Simulation summary

amorphous HfO2 surface bearing 6.7 OH groups per nm², reaction C2H5* + H2O → C2H6O + H* at a full inhibitor layer of iodoethane (bound by EtI → C2H5* + I*; 1.7 per nm²), in-plane cell area 1.19 nm², pressure of the gas 10 Pa by transition-state theory on HSE06-D3(BJ)//r2SCAN+rVV10 (remark: r2SCAN+rVV10 missed its lab check on layers' densities and losses; one patch of a glass that a learned potential made) -> Arrhenius activation energy Ea with the adsorbed state as initial state, T = 250 °C 2.08 eV, log10 of the first-order rate constant for reaction of the adsorbed species, in s⁻¹, at 250 °C -7.5, decadic logarithm of the reverse reaction rate constant, k in s⁻¹, at 250 °C -6.9, log10 of the reaction probability at 250 °C -17.8